Computed values

| crystal | space group | system | functional | remark | result |
|---|---|---|---|---|---|
| polar orthorhombic (Pca21) HfO2 with Ba on 6.25% of the cation sites and compensating vacancies on 3.12% of the O sites | - | film orientation (001), 0% biaxial strain, Hf30Ba2O62 simulation cell, one quasi-random structure | GGA-PBEsol | not checked against measurements | lattice constant a 5.273 Å; lattice constant b 5.016 Å; lattice constant c 5.101 Å |
| wurtzite-type Al0.75Sc0.25N with charge-balanced vacancy concentrations of 4.17% on the cation sublattice and 4.17% on the N sublattice | - | σ = 0, monodomain, single SQS configuration, Al34Sc12N46 | r²SCAN | - | piezoelectric constant d33 25.4 pm/V; piezoelectric constant d31 -7.7 pm/V; piezoelectric constant d15 -1.7 pm/V; piezoelectric constant d33,f of a clamped film (along c) 15.82 pm/V |
| gaseous FeO(OH)2⁻ | - | sextet, anion of: dihydroxooxoiron | PBE0-D3(BJ)//ωB97X-D3(BJ) | - | electronic energy of the quartet relative to the sextet 0.28 eV |
| B1-MgO/B1-BeO (110) superlattice | - | alternating 4 and 2 cation layers, zero stress, space group P21, pseudocubic axes with a ≤ b | DFT-LDA | not checked against measurements | lattice constant a 3.819 Å; lattice constant b 4.255 Å; lattice constant c 4.311 Å; volume per formula unit 17.49 Å³; largest deviation of a cell angle from 90° 3.0 degrees |
| aqueous cleavage of the Si-H bond of Si(OSiH3)(SiH3)2-H (a cluster model of silicon's native oxide) by water | - | 3 additional explicit water molecules, pure water, associative mechanism | ωB97M-V/SMD//B3LYP-D4 | this method missed its lab check; the change with temperature is unreliable | Gibbs energy barrier at 80 °C (largest rise from the reactants or any minimum reached first) 103.2 kJ/mol; log10 of the Eyring rate per bond in s⁻¹ (80 °C, in pure water) -2.4; Gibbs energy barrier at 160 °C (largest rise from the reactants or any minimum reached first) 117.3 kJ/mol; log10 of the Eyring rate per bond in s⁻¹ (160 °C, in pure water) -1.2 |
| 4H-SiC | P63mc, no. 186 | As_Si-N_i associate, 4H polytype, charge +1, spin 1/2, on the quasi-cubic site of Si, about C1 symmetry, nucleus: C with 4 Si at 1.85 to 1.90 Å, 2.76 Å from the atom with the most spin | HSE | - | isotropic ¹³C hyperfine coupling a 16.5 MHz; axial ¹³C hyperfine coupling b (A∥ = a + 2b) 2.62 MHz; net spin on the atom (in its Voronoi cell) 0.024 electrons; net s spin on the atom (in its PAW sphere) 0.003 electrons; net p spin on the atom (in its PAW sphere) 0.011 electrons |
| third transition state in the aqueous cleavage of the Si-N bond of Si(SiH3)(NH2)2-NHSiH3 (a cluster model of silicon-rich nitride) by water (helped by H3PO4) | - | 3 further explicit waters, etchant at 1 mol/L, associative path; at this point: H transfer | B3LYP-D4/C-PCM | - | Si-N distance (bond to the leaving group) 1.879 Å; magnitude of the imaginary frequency 1040 cm-1 |
| hexagonal AlPdY | P-62m, no. 189 | r2SCAN-relaxed structure | LAK | - | ballistic conductance per area (across the (0001) plane) 0.724 ×10¹⁵ S/m²; ballistic conductance per area (across the (10-10) plane) 0.420 ×10¹⁵ S/m²; ballistic conductance per area (across the (11-20) plane) 0.424 ×10¹⁵ S/m²; ballistic conductance per area (across the (10-11) plane) 0.701 ×10¹⁵ S/m² |
| gas-phase dissociative electron attachment e⁻ + HfCl(NMe2)3 → Hf(NMe2)3⁻ + Cl | - | - | PBE0-D3(BJ)//ωB97X-D3(BJ) | not checked against measurements | thermochemical threshold energy at 0 K 5.50 eV |
| Σ5 (310)[001] symmetric tilt GB in CsCl-type RuAl with Ag on Ru sites | - | GB solute coverage = 3.55 atoms nm⁻² | r2SCAN + Landauer transport | this method missed its lab check on pure metals' clean boundaries; the solute hardly binds there; the solute's site lies off the boundary plane; may not be converged | specific resistance added to the clean boundary's -0.2 fΩ m²; specific resistance 2.19 fΩ m²; mean electron reflection probability 74.1 %; Landauer conductance per area 0.3384 ×10¹⁵ S/m² |
| the gas-phase reaction AlMeCl2 + H2O → AlMeCl(OH) + HCl | - | - | CCSD(T)//ωB97M-V | not checked against measurements; the saddle lies below the separated products; the reactants first form a complex; the barrier from the reactants' complex may be much higher | activation enthalpy at 298 K (one step, from separated reactants) -8.1 kJ/mol |
| polar orthorhombic (Pca21) ZrO2 with Mg on 3.12% of the cation sites and compensating vacancies on 1.56% of the O sites | - | (001) film, 0% biaxial strain, Zr31MgO63 SQS cell, single domain, axis 1 = long axis, axis 3 ∥ P (fluorite reference) | GGA-PBEsol | not checked against measurements | elastic constant C44 76 GPa; elastic constant C55 75 GPa; elastic constant C66 110 GPa |
| surface-fluorinated monoclinic HfO2(-111) (F coverage: 18.3 atoms/nm²) | - | reaction Hf* + F* + Zn(C2H5)2(g) → Hf(C2H5)* + ZnF(C2H5)(g) at a top Hf atom (originally bonded to already come out onto the surface, 6.3 Å from its site, and has 6 F), on a reconstructed surface, cell area 1.31 nm² | rev-vdW-DF2//r2SCAN+rVV10 | not checked against measurements; the surface has many rebuilt forms, and lower ones may exist; the surface is metastable, as it has a lower form | reaction energy of the ligand's uptake 1.06 eV |
| clean TiN (100) facet | - | reaction SiMe2(NMe2)2 → C6H17N2Si* + H* (by C-H scission, with the H going to the surface's N; SiMe2(NMe2)2 = bis(dimethylamino)dimethylsilane), at a gas pressure of 10 Pa, in a 1.16 nm² simulation cell | transition-state theory on optB88-vdW//r2SCAN+rVV10 | r2SCAN+rVV10 missed its lab check on sticking probabilities; the product can fall back, so it assumes a further step that takes 1 s; with estimated vibrations | log10 of the net rate per site in s⁻¹, ignoring competing reactions (150 °C) -14.6; log10 of the net rate per site in s⁻¹, ignoring competing reactions (250 °C) -14.8; log10 of the net rate per site in s⁻¹, ignoring competing reactions (350 °C) -14.9; log10 of the net rate per site in s⁻¹, ignoring competing reactions (450 °C) -14.9 |
| amorphous In-Zn oxide (In:Zn = 1:3) | - | O atom (bonded to 1 In and 3 Zn; 2.84 Å from the defect) at an O vacancy (charge 0; the missing O was bonded to 1 In and 3 Zn; nearest metals Zn at 1.7 Å, In at 1.9 Å, Zn at 2.1 Å, Zn at 2.4 Å and Zn at 3.2 Å) | r²SCAN | not checked against measurements; a learned potential made the glass; it may ionize in a larger cell; with the core hole its sign may differ | initial-state O 1s binding-energy shift (relative to its element's mean in the defect-free film) -0.04 eV; initial-state O 1s binding-energy shift (relative to the same atom without the defect) 0.34 eV |
| the gas-phase reaction Al(N(CH3)2)2(hfac) → Al(N(CH3)2)2 + hfac | - | hfac: hexafluoroacetylacetonate | ωB97M(2)//PBE0-D3(BJ) | not checked against measurements | reaction enthalpy at 298 K 567.6 kJ/mol |